Simulation summary

monoclinic Bi$_4$S$_4$I$_3$Cl (space group #8) (in the Bi$_4$Se$_4$I$_3$Cl lattice) was studied in SCAN0, where its computed bandgap equals 2.89 eV.
hexagonal CdCaAsH (space group #186) was studied in r2SCAN, where its lowest zone-center optical phonon frequency (negative if imaginary) equals 60.13 cm-1, its relative permittivity ε$_r$ (electronic contribution, averaged over directions) equals 8.153 and its polarization-averaged long-wavelength refractive index equals 2.855.
Within PBEsol, monoclinic Rb$_2$CP$_2$ (space group #12) is found to have a computed lowest direct band-gap energy E$_{dir}$ of 1.726 eV.
trigonal Zn$_2$BeTe$_3$ (space group #156) (under 2 GPa) was studied in HSEsol (remark: without LO-TO splitting), where its highest optical phonon frequency at Γ equals 497 cm-1.
tetragonal SnPb$_2$CaTe$_4$ (space group #123) was studied in optB88-vdW, where its enthalpy of formation equals -0.71 eV atom⁻¹.
hexagonal SnPdLa (space group #189) (+3% [11$\bar{2}$0] uniaxial strain) was studied in r2SCAN, where its lowest zone-center optical phonon frequency (negative if imaginary) equals 67.37 cm-1.
orthorhombic SnAlMg$_6$ (space group #38) was studied in PBEsol, where its computed bandgap equals 0.00 eV.
Within HSE06, tetragonal Zn$_2$SnCdTe$_4$ (space group #82) is found to have a lowest zone-center optical phonon frequency (negative if imaginary) of 31.87 cm-1.
Within LDA+U, tetragonal ordered ScP$_{0.5}$Sb$_{0.5}$ (space group #123) is found to have a N(E) within ~0.2 eV of E$_F$ of 0.143 states/eV per atom.
monoclinic RuNb$_3$CN$_3$ (space group #6) (in the Mo$_3$RuCN$_3$ lattice) was studied in HSE06, where its computed bandgap equals 0.00 eV.
Within r2SCAN, trigonal Zr$_4$Ta$_2$C$_3$ (space group #156) is found to have a N(E) within ~0.2 eV of E$_F$ of 0.900 states/eV per atom.
orthorhombic WNb (space group #65) (under 10 GPa) was studied in r2SCAN, where its lattice parameter a equals 3.177 angstrom, its lattice parameter b equals 4.499 angstrom, its c lattice constant equals 4.513 angstrom, its volumetric mass density equals 14.25 g/cm³, its average nearest-neighbor distance equals 2.754 angstrom and its shortest center-to-vertex distance in the Nb coordination polyhedron equals 2.754 angstrom.
Within r2SCAN-L, MgTi2C (space group P63/mmc) is found to have an enthalpy of formation of -0.54 eV atom⁻¹.
Zr2CoNi (space group P21/m) (+0.5% biaxial strain in the (001) plane) was studied in MACE-MPA-0 (machine-learned potential), where its strain-induced change in total energy equals 0.330 meV/atom and its avg. in-plane stress (+ = tension) equals 0.622 GPa.
CuPdSrGe2 (space group I-4m2) (16 GPa) was studied in r2SCAN, where its ΔV/V equals -12.79 %.
TiNi2Si2 (space group I4/mmm) was studied in BLYP, where its enthalpy of formation equals -0.47 eV atom⁻¹.